Calculated properties

formula  space group  case  method  remark  work function Φ [eV]
Ta8Rh  -  thin film exposing the (110) face, about 14 Å thick, with Nb for the outermost Ta  r2SCAN  -  4.60
Mg2Y2Cu(100) slab  Ibam  9.5 Å film  HSE06  -  3.18
SrAgIn2(11-20) slab  R-3m  4.7 Å film  r2SCAN  -  3.64
SrRuGa  -  thin film exposing the (101) face, about 8 Å thick (on the ordered crystal's own axes), with Al for the outermost Ga  PBEsol  -  3.75
YNi2Ga(11-20) slab  P6_3/mmc  10.2 Å film  r2SCAN  -  4.04
PtSbAs  P21/c  (110) surface, 8.8 Å film  PBEsol  -  4.60
Zr3Mn2Zn  P4/mmm  (110) surface, 9.0 Å film  r2SCAN  -  4.07
FePt4  I4/m  (110) surface, 13.0 Å film  r2SCAN  -  5.14
Mo5Ag(100) slab  C2/m  7.7 Å film  BEEF-vdW  -  4.12
Hf3NbCN2(010) slab  Imm2  6.8 Å film  HSE06  -  2.90
YZn2Ga2  I4/mmm  (100) surface, 12.1 Å film  vdW-DF3-opt2  -  4.28
Y5ZrSb6  C2/m  (010) surface, 19.3 Å film  rev-vdW-DF2  -  3.79
NbPtSi  Pnma  (110) surface, 8.2 Å film  r2SCAN  -  4.35
Ba4Ga(101) slab  I4/m  11.6 Å film  SCAN+rVV10  -  2.37
RhCoZnAl(110) slab  F-43m  10.3 Å film  LDA  -  5.04
ZrCoSi  Pnma  (001) surface, 17.6 Å film  r2SCAN  -  3.35
TaV2N(010) slab  C2/m  6.5 Å film  TM  -  4.42
VW2(001) slab  I4/mmm  13.9 Å film  HSE06  -  4.30
ZrTaSi(001) slab  I4/mmm  14.6 Å film  HSE03  -  3.08
PtTa2S4Se2  -  substitutional P impurity at the Se site (PSe) in a sheet, 1 in 10  HSE06  doubtful  5.41
MnCoGa  I4mm  (110) surface, 4.2 Å film  PBEsol  -  4.83
Sc3CoCu2(101) slab  P4/mmm  9.0 Å film  r2SCAN+rVV10  -  3.54
CoNiB  Fdd2  (010) surface, 6.9 Å film  HSE06  -  5.13
InGeTe3(010) slab  P2_1/m  6.4 Å film  r2SCAN  -  5.40
V2MnPd6  C2/m  (001) surface, 7.7 Å film  PBEsol  doubtful  4.63
GdRuSi  P4/nmm  (100) surface, 4.2 Å film  v2-sregTM  -  3.61
Sr5Mg  -  thin film exposing the (10-10) face, about 12 Å thick ({11-20} on the underlying hexagonal axes)  PBEsol  -  2.57
RhAg2Zn5  I4/mmm  (100) surface, 9.8 Å film  LDA  -  4.36
Fe3Sn  -  thin film exposing the (10-10) face, about 9 Å thick  r2SCAN  -  4.56
TiAu4  I4/m  (101) surface, 6.7 Å film  SOGGA  -  5.01
Ta3Zn2N(001) slab  P4_132  6.9 Å film  r2SCAN+rVV10  -  4.10
Sc2Au2Zn3  -  thin film exposing the (100) face, about 9 Å thick (on the ordered crystal's own axes)  vdW-DF-C09  -  3.35